Computed values

Crystal, Case, Theory, Remark, Surface-normal component of the infrared intensity per cell [km/mol]
H/Si(001)-(2×1) (fully covered apart from the reacting sites), "band of the Ge-H stretch of GeH2 bonded to two Si (the higher in wavenumber of 2 such; one mode per cell) at the reacting site before the step Cl* + H* → HCl(g) (with one atom from each of two neighbouring top atoms that aren't dimerised (GeH-Cl and GeH-H); each site atom also has an outer H), cell area 2.4 nm²", r2SCAN+rVV10, "not checked against measurements; this method's intensities are noisy on Si and Ge, and weak ones by twofold or more", 2.6
amorphous SiO2 with 4.1 OH/nm², "band of the O-H stretch of weakly hydrogen-bonded OH bonded to Si (one mode per cell) at the reacting site after the step O-H* + SiHCl3 → O-SiHCl2* + HCl, cell area 1.5 nm²", r2SCAN+rVV10, "not checked against measurements; one small patch, and a learned potential made the glass; the product may have lower forms", 16